When orthorhombic Zn₃O₂S(100) (Imm2, #44) (3.5 Å thick) is calculated with DFT (PBE), the surface energy is 0.4 J/m².
Measurements on CaO (Fm-3m) find a mean surface energy of 1.37 J/m² (powder, 296 K, surface enthalpy from heat of solution, heat of dissolution). When the (001) surface of rock-salt CaO (Fm-3m) (7.2 Å film) is calculated with SevenNet-0 (machine-learned potential), the surface energy is 0.6 J/m².
We ran DFT (PBE) on Ti₂AlN MAX phase(112̄0) (6.0 Å thick) and found that its surface energy is 2.2 J/m².
When TiO2 (rutile, P42/mnm) is measured, the mean surface energy is 2.2 J/m² (calorimetry). When rutile titanium(IV) oxide(100) (9.3 Å thick) is calculated with SevenNet-0+D3(BJ) (machine-learned potential), the surface energy is 1.0 J/m².
When orthorhombic PtAuSn₈(010) (C222, #21) (5.9 Å thick) is calculated with SevenNet-0 (machine-learned potential), the surface energy is 0.2 J/m².
We ran SevenNet-0 (machine-learned potential) on orthorhombic CdBiS₂Cl(001) (Pnma, #62) (6.3 Å thick) and found that its surface energy is 0.3 J/m².
We ran EAM (force field) on the (100) surface of TaW (Cmmm) (9.6 Å film) and found that its surface energy is 2.6 J/m².
We ran LAK on NaCl-type calcium monotelluride(110) (6.7 Å thick) (remark: doubtful: it includes the strain energy of another functional's geometry) and found that its surface energy is 0.7 J/m².